When NaH6PO6 [P212121] (at 2.5 GPa) is calculated with HSE06 hybrid DFT, the theoretical min. direct gap is 7.581 eV.
We ran HSE06+D3(BJ) on α-SeO2 and found that its theoretical min. direct gap is 5.311 eV and its median photon energy hν for optical transitions is 8.552 eV.
When NiPdSi2O8 [Imm2] is calculated with HSE06 hybrid DFT (remark: doubtful), the theoretical min. direct gap is 1.319 eV.
We ran HSE03 on Mo2S2SeTe [P3m1, no. 156] (-2% (0001) biaxial strain) and found that its theoretical min. direct gap is 1.655 eV.
When PdTl2F3Br [Amm2, no. 38] is calculated with HSE06 hybrid DFT, the theoretical min. direct gap is 2.839 eV.
We ran HSE06+D3(BJ) on Sn2TiS4Se2 [P-3m1, no. 164] (with the lattice vectors of HfSn2S4Se2) and found that its theoretical min. direct gap is 1.317 eV.
When Rb2SiSb2 [Ibam, no. 72] (+0.5% (010) biaxial strain) is calculated with DFT-LDA, the theoretical min. direct gap is 0.775 eV.
We ran HSE06 hybrid DFT on BaVSbO6 [P312] and found that its theoretical min. direct gap is 3.105 eV and its median photon energy hν for optical transitions is 7.745 eV.